Q: What does DFT-r2SCAN give for a defect pair of C on a lattice site and the N interstitial in diamond cubic Si (charge -1, Cs symmetry, local vibrational mode: the 4th highest of 5)?
A: The harmonic wavenumber is 619 cm-1, the harmonic wavenumber (¹³C in place of ¹²C at the defect's C) is 600 cm-1 and the harmonic wavenumber (³⁰Si in place of ²⁸Si at a Si 1.63 Å from the defect's N) is 616 cm-1.

Q: What does r2SCAN-D4//ωB97X-D3(BJ) give for the gas-phase dissociative ionization e⁻ + Ir(allyl)(CO)3 → Ir(allyl)(CO)2⁺ + CO + 2 e⁻ (remark: not checked against measurements)?
A: The thermochemical threshold energy at 0 K is 9.20 eV.

Task: estimate the RPBE on rescaled rev-vdW-DF2 geometries result for S in place of one Al atom in the top plane of the Al-terminated γ-TiAl(110) surface (indices of the four-atom cell) (remark: the same calculation in rev-vdW-DF2 missed its lab check on pure metals).
Answer: substitution energy (S taken from gaseous H2S minus H2, Al returned to solid Al) -0.98 eV and segregation energy (from the like site 5.5 Å deep, negative if this site is favored) -1.88 eV

Task: estimate the r2SCAN with HSE06 band edges result for the Mg interstitial in ferroelectric orthorhombic ZrO2 (in the growth that favours it most, with chemical potentials relative to the elements of -0.58 eV for Mg) (remark: a lower state may be missing; not checked against measurements).
Answer: formation energy with Fermi level at valence band top (charge +2) -4.82 eV, formation energy with Fermi level at valence band top (charge 0) 4.46 eV and formation energy with Fermi level in mid gap 0.67 eV